Computed values

The (11-20) surface of MgCN2 (R-3m) (9.8 Å film) was studied in LDA, where its CBM depth below vacuum equals 2.20 eV.

Within PBEsol, the (110) surface of ZnGeN2 (I-42d) (9.6 Å film) is found to have a CBM depth below vacuum of 4.51 eV.

Within r2SCAN+rVV10, a sheet of MnS2 (P63mc) (4 layers) (remark: doubtful) is found to have a CBM depth below vacuum of 5.69 eV.

Within HSE06, a two-dimensional crystal of Cl$_{3}$LiZn is found to have a CBM depth below vacuum of 2.55 eV.

The (010) facet of Br$_{2}$Cl$_{4}$Rb$_{2}$Zr (C2/m) (7.2 Å thick layer) was studied in HSE06, where its CBM depth below vacuum equals 3.21 eV.

Within rVV10, a two-dimensional crystal of S$_{2}$Se$_{2}$SnZr (Pmn2$_{1}$) (1 ML) is found to have a CBM depth below vacuum of 6.10 eV.

Within r2SCAN, the (010) facet of Hg$_{2}$MgSSe$_{2}$ (Cmc2$_{1}$) (10.9 Å thick layer) is found to have a CBM depth below vacuum of 4.55 eV.

Within r2SCAN+rVV10, a two-dimensional crystal of CrISe (Pmmn) (1 ML) is found to have a CBM depth below vacuum of 5.33 eV.